WC run on MoPd in Pmma, +4.5% biaxial strain in the (100) plane finished: near-Fermi-level density of states (DOS, window half-width ≈ 0.2 eV) = 0.905 states/eV per atom, mean Fermi velocity ⟨vF⟩ = 3.232 10⁵ m/s
GGA-PBEsol run on Ru5Al3 in Cmmm finished: near-Fermi-level density of states (DOS, window half-width ≈ 0.4 eV) = 0.777 states/eV per atom, maximum local spin moment = 1.191 μ_B
r2SCAN+rVV10 run on InGa3P4 in P3m1, #156 finished: cell length a = 3.905 angstrom, cell length c = 12.94 angstrom, density ρ = 4.352 g/cc, avg. NN distance rNN = 2.376 angstrom, min. In–1NN distance = 2.471 angstrom, longest In–neighbour distance in the first coordination sphere = 2.540 angstrom
GGA-PBEsol run on YZrFeGe2 in C2/m, #12 finished: min. optical phonon freq. at Γ (imag. as negative) = 94.40 1/cm